Simulation summary

formula & space group & functional & result \\
\hline
Ta5Mo & Cmmm & AM05 & density of states N(E) averaged over approximately E$_{F}$ ± 0.4 eV 1.128 states/eV per atom \\
Hf2AlSiGe & Cm & HSE06 & density of states N(E) averaged over approximately E$_{F}$ ± 0.4 eV 0.325 states/eV per atom; highest Γ-point phonon frequency of the simulation cell 427.9 cm⁻¹; energy of mixing ΔE$_{mix}$ (reference states: Hf$_{2}$AlSi$_{2}$ and Hf$_{2}$AlGe$_{2}$, both in space group Immm) 4.733 meV/atom \\
Ti8NbVCo2 & I4/mmm & optB88-vdW & density of states N(E) averaged over approximately E$_{F}$ ± 0.4 eV 1.547 states/eV per atom \\
Ba$_{2}$CaSi$_{6}$ & R$\bar{3}$, No. 148 & HSE06 & density of states N(E) averaged over approximately E$_{F}$ ± 0.4 eV 0.150 states/eV per atom \\